DFT results

[rVV10] SbOBr3 (space group C2/m, no. 12): formation enthalpy = -0.80 eV atom⁻¹
[DFT-PBEsol] BaCaMn2Bi4 (space group P4mm, no. 99) (remark: not the ground state): spin polarization around the Fermi energy = -15.27 %, maximum local spin moment = 3.638 μB